crystal  case  functional  remark  result
H3PO4-mediated Si–O bond scission in the SiO2 model cluster SiF3-OSi(OH)3 in water  extra explicit waters: 6, etchant: 1 M, mechanism: associative  ωB97M-V/C-PCM//B3LYP-D4  this method missed its lab check  Gibbs energy of the fourth transition state relative to the separated reactants (Si-O breaks and H transfer, 25 °C) 53.9 kJ/mol; Gibbs energy of the product complex relative to the separated reactants (25 °C) 38.4 kJ/mol
restructured clean m-HfO2(001) after adsorption of 8.5 HBr molecules per nm²  1.05 nm² surface cell  r2SCAN+rVV10  a rebuilt layer, which a real surface needn't reach  mean Bader charge before the modification (lifted surface Hf bonded to 3 Br of the added atoms) 2.63 e; mean Bader charge after the modification (lifted surface Hf bonded to 3 Br of the added atoms) 2.44 e